First-principles data

Fm-3m YP(100)/F-43m ZnTe(100) Schottky contact by r2SCAN+rVV10 with HSE06 band edges (remark: this method failed a lab check: a barrier's change between two metals on one substrate) → electron barrier height 1.78 eV, hole barrier height 0.252 eV
P4/nmm ThOTe(001)/F-43m InP(100) heterostructure by r2SCAN+rVV10 with HSE06 band edges → valence band offset Ev(ThOTe) − Ev(InP) -0.353 eV, conduction band offset Ec(ThOTe) − Ec(InP) -1.19 eV
Pnma SrGd2O4(001) on F-43m GaAs(110) by r2SCAN+rVV10 with HSE06 band edges (remark: 4f levels left out) → valence band offset Ev(SrGd2O4) − Ev(GaAs) -2.88 eV, conduction band offset Ec(SrGd2O4) − Ec(GaAs) 0.900 eV
P4_12_12 Ti5Si4(001)/I4/mmm Ca4As2O(001) stack by r2SCAN+rVV10 (remark: this method failed a lab check: work of separation) → work of separation 1.83 J/m2